{"compound": "TaTi2VSi4", "space_group": "Pmmm, no. 47", "system": "-2.4% equibiaxial strain in (001)", "method": "PBEsol", "density of states within about 0.2 eV of the Fermi energy [states/eV per atom]": 0.566}
{"compound": "InAlO3", "space_group": "C2/m, no. 12", "system": "+4.5% strain along [001], no Poisson relaxation", "method": "WC", "remark": "doubtful", "hole effective mass (harmonic mean over directions) [m₀]": 3.158}
{"compound": "Y4GaSb", "space_group": "R-3m, no. 166", "method": "LAK", "calculated band gap [eV]": 0.00}
{"compound": "zinc blende Si0.5Ge0.5", "system": "(001)-plane biaxial strain: -2.25%, cell clamped out of plane", "method": "GW (G0W0 from PBE)", "calculated band gap [eV]": 0.85, "measured": "Si0.5Ge0.5 (alloy, amorphous): optical gap = 1.43 eV (film, hydrogenated a-Si,Ge:H, about 50 at.% Ge, magnetron sputtered, Tauc plot)"}
{"compound": "MnCuSSe", "system": "free-standing 2D crystal", "method": "r²SCAN", "remark": "not the ground state; doubtful", "electron work function [eV]": 5.34}
{"compound": "InGaNAs", "space_group": "R3m, no. 160", "method": "PBEsol", "remark": "doubtful", "density of states within about 0.2 eV of the Fermi energy [states/eV per atom]": 0.321, "Fermi-surface average of vF [10⁵ m/s]": 3.708}
{"compound": "Ca2ZrSnO6", "space_group": "Fm-3m", "method": "MACE-MPA-0 (machine-learned potential)", "formation energy [eV per atom]": -2.75}
{"compound": "BaHF", "space_group": "F-43m", "method": "LDA", "remark": "doubtful", "electron effective mass m* [m₀]": 1.58}
{"compound": "Al6Sb5As", "space_group": "Pm", "method": "PBEsol", "formation energy [eV per atom]": -0.15}
{"compound": "iridium sesquiselenide (Ir2Se3)", "space_group": "Pbcn, no. 60", "system": "+3% equibiaxial strain in (001)", "method": "PBEsol", "distance from iridium to the furthest atom in its first coordination sphere [Å]": 2.563, "strain along the (001) plane normal [%]": -2.507}
{"compound": "ordered W0.5Mo0.5N", "space_group": "P63/mmc, no. 194", "system": "+1.5% equibiaxial strain in (0001)", "method": "PBE", "strain along the (0001) plane normal [%]": -0.874}
{"compound": "ordered Ga0.8Al0.2As", "space_group": "Cm, no. 8", "system": "[010] axis strained uniaxially by +2%", "method": "PBE0@PBE", "calculated band gap [eV]": 1.48, "measured": "Ga0.8Al0.2As (alloy, F-43m): band gap = 1.76 eV (film, low temperature, -400 mV bias, photocurrent onset)"}